Simulation summary

- MgO (Fm-3m), ion: Mg, by: vacancy, directions: 1: r²SCAN (on a learned potential's structures, which DFT didn't relax again where its forces were small, with any size correction from that potential's own relaxations) Mg vacancy migration barrier 2.19 eV